| compound | symmetry | functional | result |
|---|---|---|---|
| rhombohedral K2Sn2O3 | R-3m | DFT (r2SCAN) | average partial charge on potassium by Bader partitioning 0.82 e; average partial charge on tin by Bader partitioning 1.25 e; average partial charge on oxygen by Bader partitioning -1.38 e |
| lanthanum zirconium fluoride LaZrF7 | P2_1, #4 | DFT (r2SCAN) | average partial charge on lanthanum by Bader partitioning 2.44 e; average partial charge on zirconium by Bader partitioning 2.91 e; average partial charge on fluorine by Bader partitioning -0.76 e |
| CaVOS2 | C2/m, #12 | DFT (r2SCAN) | average partial charge on calcium by Bader partitioning 1.57 e; average partial charge on vanadium by Bader partitioning 1.77 e; average partial charge on oxygen by Bader partitioning -1.25 e; average partial charge on sulfur by Bader partitioning -1.05 e |
| cesium thallium beryllium fluoride CsTlBeF4 | P2_1/m, #11 | DFT (r2SCAN) | average partial charge on cesium by Bader partitioning 0.93 e; average partial charge on thallium by Bader partitioning 0.86 e; average partial charge on beryllium by Bader partitioning 1.78 e; average partial charge on fluorine by Bader partitioning -0.89 e |
| BiScO4 | Cmmm | DFT (r2SCAN) | average partial charge on bismuth by Bader partitioning 2.65 e; average partial charge on scandium by Bader partitioning 2.16 e; average partial charge on oxygen by Bader partitioning -1.20 e |
| strontium cobalt nitride Sr5Co2N4 | P4/ncc, #130 | DFT (r2SCAN) | average partial charge on strontium by Bader partitioning 1.40 e; average partial charge on cobalt by Bader partitioning 0.02 e; average partial charge on nitrogen by Bader partitioning -1.76 e |
| ZrTaAl2 intermetallic | Pnma, #62 | DFT (r2SCAN) | average partial charge on zirconium by Bader partitioning 1.21 e; average partial charge on tantalum by Bader partitioning -0.26 e; average partial charge on aluminum by Bader partitioning -0.48 e |
| Fe2Pd6Ga intermetallic | C2/m, #12 | DFT (r2SCAN) | average partial charge on iron by Bader partitioning 0.70 e; average partial charge on palladium by Bader partitioning -0.34 e; average partial charge on gallium by Bader partitioning 0.63 e |
| C9H8INO2S | P-1, #2 | r2SCAN+rVV10 | average partial charge on carbon by Bader partitioning 0.28 e; average partial charge on hydrogen by Bader partitioning 0.05 e; average partial charge on oxygen by Bader partitioning -1.19 e; average partial charge on nitrogen by Bader partitioning -1.28 e; average partial charge on sulfur by Bader partitioning 0.41 e; average partial charge on iodine by Bader partitioning 0.31 e |
| zirconium titanium silicide ZrTi2Si | Cmcm, #63 | DFT (r2SCAN) | average partial charge on zirconium by Bader partitioning 0.89 e; average partial charge on titanium by Bader partitioning 0.66 e; average partial charge on silicon by Bader partitioning -2.21 e |
| Cu9Se8 | P1 | DFT (r2SCAN) | average partial charge on copper by Bader partitioning 0.48 e; average partial charge on selenium by Bader partitioning -0.54 e |
| cesium rhenium fluoride Cs2ReF7 | C2/c, #15 | DFT (r2SCAN) | average partial charge on cesium by Bader partitioning 0.95 e; average partial charge on rhenium by Bader partitioning 2.90 e; average partial charge on fluorine by Bader partitioning -0.68 e |
| ErV2Ga4 intermetallic | I4/mmm, #139 | DFT (r2SCAN) | average partial charge on erbium by Bader partitioning 1.49 e; average partial charge on vanadium by Bader partitioning 0.67 e; average partial charge on gallium by Bader partitioning -0.71 e |
| La3AgZn8 | R3m | DFT (r2SCAN) | average partial charge on lanthanum by Bader partitioning 1.19 e; average partial charge on silver by Bader partitioning -0.36 e; average partial charge on zinc by Bader partitioning -0.40 e |
| C10H8CdN6S2 | Cmce | r2SCAN+rVV10 | average partial charge on cadmium by Bader partitioning 1.32 e; average partial charge on carbon by Bader partitioning 0.55 e; average partial charge on nitrogen by Bader partitioning -1.37 e; average partial charge on hydrogen by Bader partitioning 0.12 e; average partial charge on sulfur by Bader partitioning 0.22 e |
| Ti5Sb3S | P63/mcm | DFT (r2SCAN) | average partial charge on titanium by Bader partitioning 1.19 e; average partial charge on antimony by Bader partitioning -1.49 e; average partial charge on sulfur by Bader partitioning -1.46 e |